Simulation summary

- gaseous Si3H8, name: trisilane: binary-encounter-Bethe (BEB) theory on G0W0 levels//ωB97X-D3(BJ) (remark: not checked against measurements) total electron-impact ionization cross section at 100 eV 12.6 Å², total electron-impact ionization cross section at 200 eV 9.15 Å², total electron-impact ionization cross section at 500 eV 5.01 Å², total electron-impact ionization cross section at 1000 eV 2.95 Å²
- gaseous GeH3(OtBu), name: (tert-butoxy)germane: binary-encounter-Bethe (BEB) theory on G0W0 levels//ωB97X-D3(BJ) (remark: not checked against measurements) total electron-impact ionization cross section at 100 eV 17.3 Å², total electron-impact ionization cross section at 200 eV 13.6 Å², total electron-impact ionization cross section at 500 eV 7.94 Å², total electron-impact ionization cross section at 1000 eV 4.80 Å²
- gaseous HNCO, name: isocyanic acid: binary-encounter-Bethe (BEB) theory on G0W0 levels//ωB97X-D3(BJ) (remark: not checked against measurements) total electron-impact ionization cross section at 100 eV 5.01 Å², total electron-impact ionization cross section at 200 eV 4.27 Å², total electron-impact ionization cross section at 500 eV 2.64 Å², total electron-impact ionization cross section at 1000 eV 1.64 Å²
- gaseous GaH3(AsH3), name: (arsine)trihydridogallium: binary-encounter-Bethe (BEB) theory on G0W0 levels//ωB97X-D3(BJ) (remark: not checked against measurements) total electron-impact ionization cross section at 100 eV 9.26 Å², total electron-impact ionization cross section at 200 eV 7.17 Å², total electron-impact ionization cross section at 500 eV 4.28 Å², total electron-impact ionization cross section at 1000 eV 2.66 Å²
- gaseous NiCl2(thf), name: dichloro(tetrahydrofuran)nickel: binary-encounter-Bethe (BEB) theory on G0W0 levels//ωB97X-D3(BJ) (remark: not checked against measurements) total electron-impact ionization cross section at 100 eV 21.2 Å², total electron-impact ionization cross section at 200 eV 17.7 Å², total electron-impact ionization cross section at 500 eV 10.9 Å², total electron-impact ionization cross section at 1000 eV 6.75 Å²
- gaseous ZrCl3(OAc), name: (acetato)trichlorozirconium: binary-encounter-Bethe (BEB) theory on G0W0 levels//ωB97X-D3(BJ) (remark: not checked against measurements) total electron-impact ionization cross section at 100 eV 20.9 Å², total electron-impact ionization cross section at 200 eV 16.8 Å², total electron-impact ionization cross section at 500 eV 9.94 Å², total electron-impact ionization cross section at 1000 eV 6.04 Å²